DFT results

We ran r2SCAN on W2FeCoSi2 (Ama2) and found that its bulk modulus B_0 is 264 GPa.